Calculations on the (1 1 2) surface of Pd5SnP in #123 (top layer 2 Pd, then PdSnP) with r2SCAN meta-GGA yield a surface energy per unit area of 1.19 J/m^2.
With r2SCAN meta-GGA, we obtain for the (1 0 0) surface of KAgF4 in #140 (top layer 2 F, then KAg, from the bulk band edges) an ionisation energy of 8.54 eV.
Calculations on a Zn-on-Sn antisite in ZnSnF6 in #148 with r2SCAN with HSE06 band edges (remark: further charges may be stable) yield a double acceptor level (-/2-) above Ev of 4.44 eV and a double acceptor level (-/2-) below Ec of 1.92 eV.
Calculations on the (1 0 0) surface of ordered Sr0.5Ca0.5O2 in #5 (top layer a half-occupied layer of O, then O, from the bulk band edges) with r2SCAN meta-GGA yield an electron affinity χ of 2.29 eV.